Computed values

formula	symmetry	theory	net magnetic moment [μB/atom]
Gd2N	P-3m1	r2SCAN	0.00